First-principles data

[PBEsol] TcAgF6 (R-3, rhombohedral): C33 = 27.30 GPa, C44 = 11.92 GPa, Voigt-Reuss-Hill Poisson ratio ν_VRH = 0.275, longitudinal wave velocity of the polycrystalline aggregate = 2.250 km s⁻¹, transverse sound velocity vt of the polycrystalline aggregate = 1.253 km s⁻¹, Debye characteristic temperature from elastic data = 168.6 K
[HSE12] K3ScCl6 (R-3, rhombohedral): C33 = 22.97 GPa, C44 = 7.08 GPa, Voigt-Reuss-Hill Poisson ratio ν_VRH = 0.311, longitudinal wave velocity of the polycrystalline aggregate = 3.594 km s⁻¹, transverse sound velocity vt of the polycrystalline aggregate = 1.881 km s⁻¹, Debye characteristic temperature from elastic data = 199.4 K
[PBEsol] MgRh2NiC (P4/mmm, tetragonal): C33 = 350.9 GPa, C44 = 76.88 GPa, Voigt-Reuss-Hill Poisson ratio ν_VRH = 0.296, longitudinal wave velocity of the polycrystalline aggregate = 6.540 km s⁻¹, transverse sound velocity vt of the polycrystalline aggregate = 3.523 km s⁻¹, Debye characteristic temperature from elastic data = 509.1 K
[PBEsol] Sc2Au2CdCu (I4/mmm, tetragonal): C33 = 212.9 GPa, C44 = 56.06 GPa, Voigt-Reuss-Hill Poisson ratio ν_VRH = 0.327, longitudinal wave velocity of the polycrystalline aggregate = 4.133 km s⁻¹, transverse sound velocity vt of the polycrystalline aggregate = 2.096 km s⁻¹, Debye characteristic temperature from elastic data = 269.0 K